First-principles data

- Si₃NbC₂N₂ (space group No. 160): hybrid DFT (HSE06) DOS within ~0.2 eV of EF 0.184 states/eV per atom
- ordered Hf₀.₅Zr₀.₅IrCoPb (space group No. 115): hybrid DFT (HSE06) (remark: doubtful: it relaxed to a cell whose proportions differ from the given one's by over 8%) highest spin moment of any atom 1.877 Bohr magnetons
- PdCo₂CrN (space group No. 123): DFT (PBEsol) cell length a 3.754 Å, lattice constant c 3.785 Å, ρ_calc 9.036 g/cm³, nearest-neighbor distance averaged over all atoms 2.036 Å
- C₁₂H₁₂N₂Te₂ (space group No. 2), 3 GPa: HSE06+D3 calculated lowest direct bandgap 1.977 eV, directional harmonic mean hole mass ⟨1/mh*⟩⁻¹ 0.920 m₀
- CoLaO₃ (space group No. 167), +0.5% isotropic strain within the (0001) plane: DFT (r2SCAN) E_strain 0.548 meV per atom, average of the two in-plane principal stresses (tension taken as positive) 1.825 GPa
- ordered Hf₀.₅Ti₂.₅GaO (space group No. 38): vdW-DF-cx DOS within ~0.2 eV of EF 0.642 states/eV per atom
- Zr2GaB (space group R-3m): r²SCAN+rVV10 formation enthalpy -0.55 eV per atom
- Pt2AgNiSi4 (space group Pm), +1.5% biaxial strain in the (001) plane: BLYP DOS within ~0.2 eV of EF 0.325 states/eV per atom
- Ru₃Si (space group No. 225): MACE-MPA-0 (machine-learned potential) volume per atom 13.4 Å3/atom
- ZrAu₂K₂Te₄ (space group No. 3), C222 atomic arrangement with 50% mixed pairs: hybrid DFT (HSE06) calculated bandgap 1.35 eV
- wurtzite MgS: PET-OMat-S (machine-learned potential) elastic stiffness c44 18.28 GPa, ν_VRH 0.354, longitudinal sound velocity vl (polycrystalline) 6.226 km s⁻¹, polycrystalline shear wave velocity 2.958 km s⁻¹, Debye temperature ΘD from the average sound velocity 347.9 K
- PuAl3 (space group Pm-3m): DFT (PBEsol) total magnetic moment per atom 0.00 μ_B/atom
- TaTi3V6W2 (space group R-3m), R-3m order with 38% unlike pairs: SevenNet-l3i5 (machine-learned potential) relative energy vs. R3m ordering -1.227 meV per atom
- Mg₅ZnSe₄Te₂ (space group No. 156): DFT (r2SCAN) electron effective mass m* 0.22 m₀
- Ga₄InP₂N₂Sb (space group No. 8), 7.5 GPa: mBEEF DOS within ~0.2 eV of EF 0.101 states/eV per atom
- Al₃Ga₄As₇ (space group No. 146): hybrid DFT (HSE06) volume per atom 22.9 Å3/atom